r2SCAN+D4 predicts that matlockite-type BiOBr (uniaxial [100] strain of +1.5%, laterally clamped) has a ΔE vs. the undeformed cell of 1.680 meV per atom and a stress along the uniaxial loading direction (positive for tension) of 1.816 GPa.
rigid-ion Morse (force field) predicts that monoclinic ZrO2 (space group P21/c) (+2% uniaxial strain along [001]) has a ΔE vs. the undeformed cell of 1.931 meV per atom and a stress along the uniaxial loading direction (positive for tension) of 2.295 GPa.
MEAM (force field) predicts that Ni2Cu5 (space group R-3m) (-2.4% biaxial strain in the (0001) plane) has a ΔE vs. the undeformed cell of 14.87 meV per atom and an avg. in-plane stress (+ = tension) of -9.266 GPa.
SevenNet-0 (machine-learned potential) predicts that TiTaO4 (space group I-4m2, no. 119) (uniaxial [100] strain of +3%, laterally clamped) has a ΔE vs. the undeformed cell of 9.362 meV per atom and a stress along the uniaxial loading direction (positive for tension) of 7.880 GPa.
PET-OMat-S (machine-learned potential) predicts that Cd4SeSTe2 (space group Pm, no. 6) ((001)-plane biaxial strain: -2.4%) has a ΔE vs. the undeformed cell of 7.038 meV per atom and an avg. in-plane stress (+ = tension) of -1.475 GPa.
PET-OMAD-S (machine-learned potential) gives SnGeSe2 (space group Pm) (+1.2% shear strain between [001] and [010]) a ΔE vs. the undeformed cell of 0.160 meV per atom and a shearing stress of 0.127 GPa.
CHGNet 0.3.0+D3(BJ) (machine-learned potential) gives Bi2Se3 (space group Pnma, no. 62) ((100)-plane biaxial strain: -2%) a ΔE vs. the undeformed cell of 2.037 meV per atom and an avg. in-plane stress (+ = tension) of -0.599 GPa.
PBE gives Ba2SI2 (space group Ibam, no. 72) (under uniaxial strain of +1.5% in the [010] direction) a ΔE vs. the undeformed cell of 0.782 meV per atom and a stress along the uniaxial loading direction (positive for tension) of 0.363 GPa.
EAM (force field) predicts that Co5Ag2Cu (space group P3m1) (-2.25% biaxial strain in the (0001) plane) has a ΔE vs. the undeformed cell of 11.40 meV per atom and an avg. in-plane stress (+ = tension) of -6.604 GPa.
PBE+D3(BJ) gives WMoSe2Te2 (space group P-6m2, no. 187) ((0001)-plane biaxial strain: -0.75%) a ΔE vs. the undeformed cell of 1.593 meV per atom and an avg. in-plane stress (+ = tension) of -1.494 GPa.
LDA predicts that Al4TeSe2S (space group P3m1, no. 156) (+1.5% (0001) biaxial strain, out-of-plane dimension fixed) has a ΔE vs. the undeformed cell of 4.149 meV per atom and an avg. in-plane stress (+ = tension) of 1.728 GPa.
PET-MAD-S 1.6 (machine-learned potential) gives WGe2 (space group I4/mmm) (+1.5% shear strain between [100] and [001]) a ΔE vs. the undeformed cell of 1.458 meV per atom and a shearing stress of 2.065 GPa.
SevenNet-l3i5 (machine-learned potential) gives PtCrO2 (space group C2/m, no. 12) (under uniaxial strain of -1.5% in the [001] direction) (remark: doubtful) a ΔE vs. the undeformed cell of 1.969 meV per atom and a stress along the uniaxial loading direction (positive for tension) of -3.418 GPa.
MACE-MPA-0 (machine-learned potential) gives TaWTi6C8 (space group P2/m, no. 10) (under uniaxial strain of -2.25% in the [010] direction) a ΔE vs. the undeformed cell of 8.205 meV per atom and a stress along the uniaxial loading direction (positive for tension) of -11.46 GPa.
SevenNet-0+D3(BJ) (machine-learned potential) gives CrF2 (space group P2_1/c, no. 14) (under uniaxial strain of +1.5% in the [100] direction) (remark: doubtful: it relaxed to a cell whose proportions differ from the given one's by over 8%) a ΔE vs. the undeformed cell of 0.175 meV per atom and a stress along the uniaxial loading direction (positive for tension) of 0.303 GPa.
MACE-MPA-0 (machine-learned potential) gives IrCo2NiAl4 (space group Pmmm, no. 47) ((001)-plane biaxial strain: -1.5%) a ΔE vs. the undeformed cell of 4.478 meV per atom and an avg. in-plane stress (+ = tension) of -3.821 GPa.
PBEsol gives GeSiO4 (space group Cmmm, no. 65) (under uniaxial strain of +2% in the [010] direction) a ΔE vs. the undeformed cell of 4.620 meV per atom and a stress along the uniaxial loading direction (positive for tension) of 8.873 GPa.
CHGNet 0.3.0 (machine-learned potential) gives Fe2O3 (space group R-3c, no. 167) (uniaxial [11-20] strain of +2%, laterally clamped) a ΔE vs. the undeformed cell of 2.697 meV per atom and a stress along the uniaxial loading direction (positive for tension) of 4.030 GPa.
vdW-DF-cx gives monoclinic ZrMo2O8 (space group C2/c, no. 15) ((010)-plane biaxial strain: +3%) a ΔE vs. the undeformed cell of 13.44 meV per atom and an avg. in-plane stress (+ = tension) of 5.440 GPa.
PBEsol gives GeBiSbTe4 (space group C2/m, no. 12) ((001)-plane biaxial strain: -2.4%) a ΔE vs. the undeformed cell of 7.481 meV per atom and an avg. in-plane stress (+ = tension) of -1.286 GPa.
MACE-MPA-0 (machine-learned potential) predicts that BaPbZr2O6 (space group Pmm2, no. 25) (uniaxial [001] strain of +1.6%, laterally clamped) has a ΔE vs. the undeformed cell of 2.209 meV per atom and a stress along the uniaxial loading direction (positive for tension) of 2.691 GPa.
PBE gives CoNi3Si8 (space group Pm-3m, no. 221) ((001)-plane biaxial strain: -0.5%) a ΔE vs. the undeformed cell of 0.497 meV per atom and an avg. in-plane stress (+ = tension) of -1.073 GPa.
PET-OMat-S (machine-learned potential) gives HfTi3AlN3 (space group P-6m2) (+2% uniaxial strain along [11-20]) a ΔE vs. the undeformed cell of 4.356 meV per atom and a stress along the uniaxial loading direction (positive for tension) of 5.738 GPa.
PBE+D4 gives beta-NaS (space group P63/mmc) (+1% uniaxial strain along [0001], other dimensions held) a ΔE vs. the undeformed cell of 0.347 meV per atom and a stress along the uniaxial loading direction (positive for tension) of 0.516 GPa.